{"compound": "periodic stack of TiO2 and SnO2 (110) layers sharing one rutile lattice", "system": "layers alternately 2 and 1 cation planes thick, unstressed P2/m cell, parent rutile coordinate system with a ≤ b", "method": "PBEsol on r2SCAN+rVV10 geometries", "remark": "not checked against measurements; the rutile cell can't hold a distortion that may lower it", "average BEC of O along a [e]": -2.56, "mean Born effective charge Z*_bb of O [e]": -2.52, "mean Born effective charge Z*_cc of O [e]": -3.17}
{"compound": "amorphous InGaZnO4", "system": "In atom (with a share of the trapped electrons; neighbours O at 2.13, 2.15, 2.24, 2.31 and 2.52 Å; nearest metal In at 2.87 Å; 5.05 Å from the defect) at interstitial H (charge -1; as a hydroxyl; nearest metals Ga at 2.4 Å, Ga at 2.4 Å, Zn at 2.6 Å, Zn at 3.1 Å and Zn at 3.1 Å)", "method": "LAK ΔSCF on r2SCAN geometries", "remark": "not checked against measurements; a learned potential made the glass; metals trap two of the electrons, and in HSE06 such forms are almost never as stable as charge +1; includes a lasting rearrangement of the glass; without the cell's charged background, about 0.2 eV higher per unit of positive charge", "core-electron binding energy shift ΔCEBE of In 3d from the In mean in the defect-free film [eV]": -0.19}